- clean W(110), surface W atom (bonded to H and 10 W, and to C of the adsorbate; level with the adsorbate-free surface's top heavy atom) beside intact adsorbed Pt(MeCp)Me3, coverage 0.88 per nm²: r²SCAN on r²SCAN+rVV10 geometries (remark: partly dissociated, with a bond stretched by over 18%; at best metastable, as a reacted form is lower) Bader charge on W in the ground state 0.15 e, final-state partial charge on W from Bader analysis, including the charge of the core hole -0.44 e